Calculated properties

* MgO [Fm-3m], Ti on Mg's site next to a vacancy of Mg, charge +2, spin 1, about C2v symmetry: DD-PBE0 on HSE06 geometries (remark: HSE06, which gave the structure, may spread the hole too far) combined contribution of all magnesium atoms to the net spin magnetisation -0.03 electrons, combined contribution of all oxygen atoms to the net spin magnetisation 2.03 electrons, combined contribution of all titanium atoms to the net spin magnetisation 0.00 electrons
* β-silicon nitride [P6_3/m], substitutional P on the Si site neighboring substitutional Mg on the Si site (P_Si–Mg_Si), spin-1/2 center with charge 0 and roughly C1 symmetry: PBEsol on HSE06 geometries combined contribution of all magnesium atoms to the net spin magnetisation 0.00 electrons, combined contribution of all nitrogen atoms to the net spin magnetisation 0.99 electrons, combined contribution of all phosphorus atoms to the net spin magnetisation 0.00 electrons, combined contribution of all silicon atoms to the net spin magnetisation 0.01 electrons